Calculated properties

monoclinic HfO2 (P2_1/c), C_O-Ta_Hf associate, charge -2, spin 1/2, on the O site with 4 Hf at a mean 2.20 Å, about C1 symmetry, nucleus: O with 2 Hf at 2.03 to 2.11 Å and 1 Ta at 2.08 Å, 2.08 Å from the atom with the most spin
functional: DD-PBE0 on HSE06 geometries
isotropic hyperfine parameter a for ¹⁷O: 4.31 MHz
uniaxial hyperfine constant b of the oxygen-17 nucleus (A∥ = a + 2b): -2.88 MHz
¹⁷O nuclear quadrupole coupling e²Qq/h: -1.65 MHz
∫(ρ↑ − ρ↓) dV over the atom's Voronoi cell: 0.043 electrons

gaseous BH2Et, name: ethylborane
functional: G0W0@ωB97X-D3(BJ)//ωB97X-D3(BJ)
binding energy of occupied level 1, counted from the highest, with levels of like energy grouped: 11.6 eV
binding energy of occupied level 2, counted from the highest, with levels of like energy grouped: 12.0 eV
binding energy of occupied level 3, counted from the highest, with levels of like energy grouped: 12.8 eV
binding energy of occupied level 4, counted from the highest, with levels of like energy grouped: 13.7 eV
binding energy of occupied level 5, counted from the highest, with levels of like energy grouped: 14.8 eV
binding energy of occupied level 6, counted from the highest, with levels of like energy grouped: 15.5 eV

ZB GaAs, N_As-Zn_Ga associate, charge -1, atom: Zn with 1 N at 2.12 Å and 3 As at 2.51 Å, part of the defect
functional: PBEsol ΔSCF on r²SCAN geometries
remark: such values missed their lab check, which had only other elements; one k-point can split like atoms by about 0.3 eV
Zn 2p core-level binding energy shift relative to substitutional Zn on the Ga site in charge state -1: 0.14 eV

α-Ga2O3 (R-3c), Ce on Ga's site
functional: DD-RSH-CAM
remark: a further charge may be stable; not checked against measurements
lowest stable net charge: 0.00 e

elementary step CCHCHCHCO* + * → CHCHCHC* + CO* on Pt(111)
functional: harmonic transition-state theory on RPBE//rev-vdW-DF2
log10(k_f/s⁻¹) at 200 °C: 10.8
log10(k_f/s⁻¹) at 300 °C: 11.4
log10(k_f/s⁻¹) at 400 °C: 11.8
300 °C reverse rate constant per site at unit coverages, log10(k/s⁻¹): 4.9

Me2NH on bare Re(0001), molecular adsorbate, areal density 0.95 nm⁻²
functional: r²SCAN+rVV10
E_def(surface): 0.10 eV
adsorbate preparation energy: 0.03 eV
interaction term of the adsorption energy, with adsorbate and surface in their deformed geometries: -1.65 eV
nonlocal vdW term of the adsorption energy: -0.40 eV

in-plane migration of the N interstitial along the Σ5 (310)[001] symmetric tilt boundary of CsCl-structure RhAl
functional: PBEsol
remark: not checked against measurements
E_segr vs the same defect in bulk RhAl (<0 = bound): -2.61 eV

non-crystalline In–Ga–Zn oxide with [In]:[Ga]:[Zn] = 4:2:3, nearest metal to an H on metal at interstitial H (charge -1)
functional: HSE06 ΔSCF on r²SCAN geometries
remark: not checked against measurements; a learned potential made the glass; without the cell's charged background, about 0.2 eV higher per unit of positive charge; some sites include a lasting rearrangement of the glass; most sites probably have a lower form
Zn 2p binding energy minus its mean value in the defect-free film (minimum over 8 Zn sites): -0.41 eV
Zn 2p BE shift vs. the defect-free film's Zn mean (highest of 8 sites occupied by Zn): 0.18 eV
Zn 2p core-level binding energy shift relative to the Zn average in the defect-free film, averaged over the 5 sites bonded to 3 O and 1 H: 0.07 eV

baddeleyite (ZrO2), N_O-Y_Zr associate, charge +3, at a 3-fold site of O, C1 symmetry, local vibrational mode: the highest of 2
functional: r2SCAN
remark: its lab check passed, but had no case like this
vibrational frequency in the harmonic approximation: 1122 cm^-1
harmonic wavenumber after ¹⁴N → ¹⁵N isotopic substitution at the defect N atom: 1099 cm^-1

CH3CH2OH* dissociation to CH3CH2O* and H* on the PhEt-covered Mo(110) surface (1.7 PhEt/nm²), 1.75 nm² cell, PhEt: ethylbenzene
functional: r²SCAN+rVV10//rev-vdW-DF2
remark: the same calculation in rev-vdW-DF2 missed its lab check on clean surfaces' barriers; the search may have missed a lower arrangement of the layer; the clean surface's cell may differ in width
transition-state energy relative to that on the clean surface, both referenced to the gas phase: 0.14 eV

substitutional Zn on the Cu sublattice at the (211) twin boundary of θ-CuAl2, 1.36 at/nm² of solute
functional: LAK + Landauer transport
remark: the same calculation in r2SCAN missed its lab check on pure metals' clean boundaries; may include another fault beside the boundary; may not be converged
excess specific resistance relative to the clean boundary: 0.007 fΩ m²
RA product: 0.955 fΩ m²
mean probability of electron backscattering at the interface: 47.1 %
ballistic Landauer conductance per unit area: 0.4932 ×10¹⁵ S/m²

O vacancy holding one H in amorphous Sn-Zn oxide (Sn:Zn = 1:1)
functional: HSE06 (relaxed in HSE06)
remark: a learned potential made the glass; not checked against measurements; the RPA puts such levels lower in energy; some of its traps are shallow in r2SCAN, and may ionise in a larger cell
σ[ε(+1/-1)], site-to-site: 0.36 eV
σ[ε(+1/-1)] over sites, any downhill hops included for each charge state: 0.23 eV